Calculated properties

When CFO* → CF* + O* on Co(0001) is calculated with rev-vdW-DF2, the O-C distance in the transition state (breaking bond) is 1.77 Å, the magnitude of the transition state's imaginary frequency (rigid slab) is 512 cm-1, the net Bader charge on the adsorbate in the transition state is -1.04 e and the zero-point correction to the forward barrier is -0.06 eV.

When HCOOH* → CHOH* + O* on Mo(110) precovered with 5.3 Br/nm² (surface cell area 1.12 nm²) is calculated with rev-vdW-DF2 (remark: the barrier may be too high, as the path starts above the reactants' lowest state), the O-C distance in the transition state (breaking bond) is 1.67 Å, the magnitude of the transition state's imaginary frequency (rigid slab) is 205 cm-1, the net Bader charge on the adsorbate in the transition state is -0.91 e and the zero-point correction to the forward barrier is -0.02 eV.

When the reaction cyclo[CH(O)CHCHCHCH]* → (Cp)* + O* on Ru(0001) is calculated with rev-vdW-DF2, the O-C distance in the transition state (breaking bond) is 1.78 Å, the magnitude of the transition state's imaginary frequency (rigid slab) is 451 cm-1, the net Bader charge on the adsorbate in the transition state is -0.96 e and the zero-point correction to the forward barrier is -0.05 eV.

We ran rev-vdW-DF2 on the reaction cyclo[CH(O)CH2CH2CHCHCH2CH2CH]* → cod* + O* on Rh(111) (cod: 1,5-cyclooctadiene) and found that its O-C distance in the transition state (breaking bond) is 1.96 Å, its magnitude of the transition state's imaginary frequency (rigid slab) is 414 cm-1, its net Bader charge on the adsorbate in the transition state is -0.71 e and its zero-point correction to the forward barrier is -0.08 eV.